First-principles data

r²SCAN run on tetragonal Rh3ZnGa2 in P4/mmm, #123 finished: Ga NQCC (absolute value) = 1.37 MHz, highest NQR transition frequency for Ga = 0.686 MHz
HSE06 run on monoclinic CeAg3Cl7 in Cm, #8 finished: calculated minimum vertical gap between the valence and conduction bands = 1.40 eV, calculated band gap with SOC = 1.23 eV, calculated smallest direct gap including spin–orbit coupling (SOC) = 1.24 eV
HSE06 run on monoclinic C6H5N2NaO6 in C2, #5 finished: calculated bandgap = 2.5 eV
r²SCAN run on SrScZn2Ga2 in P-3m1 finished: G = 45.9 GPa, modulus of elasticity in tension = 110 GPa, Poisson ratio = 0.20, ρ_calc = 5.34 g/cm3, hydrostatic bulk modulus = 59.5 GPa, universal anisotropy = 0.54
r2SCAN+U run on AlCrAsO6 in P-31c finished: λ at the reflectance dip = 550 nm, R at the reflectance dip = 8 %
r²SCAN run on tetragonal PrScGe in I4/mmm, #139 finished: ħω_p (intraband, unscreened) = 2.18 eV, minimum Drude plasma frequency over polarization directions = 1.49 eV, lowest plasmon frequency = 13.92 eV, solar absorptance at zero transmittance = 54 %, daylight transmittance of a 10 nm film = 29 %, width of the energy range where the principal components of Re ε differ in sign = 0.00 eV
r²SCAN run on tetragonal Ti3WCo2 in P4/mmm, #123 finished: average imaginary part of the interband relative permittivity (800–2500 nm) = 34
r²SCAN run on rhombohedral AgPd2Rh3Se8 in R3m, #160 finished: electric field gradient Vzz at Ag = -1.66 ×10²¹ V/m², electric field gradient asymmetry η at the silver nucleus = 0.00, electric field gradient Vzz at Rh = -3.23 ×10²¹ V/m², electric field gradient asymmetry η at the rhodium nucleus = 0.17